Compound & Case & Functional & Remark & Bader charge of the reacting O atom at the transition state [e] & Bader charge of the reacting H atom at the transition state [e] & Bader charge of the reacting Mo atom at the transition state [e] & Bader charge of the reacting Cl atom at the transition state [e] \\
\hline
methyl-terminated amorphous SiO$_{2}$ with residual OH (2.8 Si-CH$_{3}$ and 1.4 OH per nm²), a model of SiOCH & reaction O-H* + MoO2Cl2 → O-MoO2Cl* + HCl at a full inhibitor layer of butylphosphonic acid (bound by BuPO3H2 + OH* → PC4H10O3* + H2O; 0.7 per nm²), slab cell with a surface area of 1.45 nm² & r2SCAN+rVV10 & an unconfirmed saddle; one patch of a glass that a learned potential made; the slab may have a lower form & -1.43 & 0.50 & 2.55 & -0.51 \\